Ga$_2$N$_2$Ti$_3$(001) (I4/mmm) / RPA, on RPBE's structures / adsorption energy of CO in the random phase approximation -0.60 eV
AsNi$_2$(010) (Cmc2$_1$), sites: 2 / RPA, on RPBE's structures / adsorption energy of CO in the random phase approximation -1.14 eV
HfPd$_6$Th(0001) (P6$_3$/mmc), sites: 2 / RPA, on RPBE's structures / adsorption energy of CO in the random phase approximation -0.69 eV
In$_3$Rh$_5$(001) (Cmmm) / RPA, on RPBE's structures / adsorption energy of CO in the random phase approximation -1.49 eV
Rh$_2$SnTi(111) (P4/mmm), sites: 2 / RPA, on RPBE's structures / adsorption energy of CO in the random phase approximation -0.83 eV
Pt4Bi3Sb5 (Pm), (100) surface / RPA, on RPBE's structures / adsorption energy of CO in the random phase approximation -0.82 eV
ThPdAuSi2 (I-4m2), (112) surface, sites: 2 / RPA, on RPBE's structures / adsorption energy of CO in the random phase approximation -0.56 eV
CoNi3Ge4 (Pmn21), (100) surface, sites: 2 / RPA, on RPBE's structures / adsorption energy of CO in the random phase approximation -1.26 eV
Pd$_3$Th(111) (Pm-3m), sites: 2 / the study of adsorption in the RPA (on RPBE's orbitals and r2SCAN's structures) / adsorption energy of CO in the random phase approximation -0.50 eV / energy of on-top CO relative to the most favourable alternative site in the random-phase approximation -0.04 eV
Mg$_5$PdRh$_2$(001) (Immm), sites: 2 / RPA, on RPBE's structures (remark: relaxed again to a volume 11% larger than its try's) / adsorption energy of CO in the random phase approximation -0.14 eV
stannite Cu$_2$HgSiTe$_4$(001) (I-42m), sites: 1 / the study of adsorption in the RPA (on RPBE's orbitals and r2SCAN's structures) / adsorption energy of CO in the random phase approximation -0.36 eV
GaGeNi(0001) (R-3m) / RPA, on RPBE's structures / adsorption energy of CO in the random phase approximation -0.28 eV
BeZnSi2As4 (I-4), (100) surface, sites: 1 / RPA, on RPBE's structures / adsorption energy of CO in the random phase approximation -0.37 eV
PrPt(110) (Pnma) / RPA, on RPBE's structures / adsorption energy of CO in the random phase approximation -0.96 eV